| crystal | symmetry | system | method | nearest-neighbor Sr-Se distance (charge state +2) [Å] | off-center displacement of Sr (charge state +2) [Å] | nearest-neighbor Sr-Se distance (charge state 0) [Å] | off-center displacement of Sr (charge state 0) [Å] |
|---|---|---|---|---|---|---|---|
| ordered Mg0.5Zn0.5Se | P-4m2 | Sr_Zn defect, chemically ordered alloy | DD-RSH-CAM | 2.88 | 1.58 | 2.87 | 0.01 |